DFT results

Compound  Space group  System  Functional  Remark  E_seg (hexagonal stacking, 1.2 Å from the fault midplane) [eV]  Relative energy of the site with local cubic stacking at a distance of 3.6 Å from the middle of the fault [eV]
Au  Fm-3m  substitutional P on the Au site at the (111) intrinsic stacking fault, relative to its site in the bulk  PBEsol on rescaled r²SCAN geometries (VASP)  not checked against measurements; a lower structure may be missing  -0.057  -0.047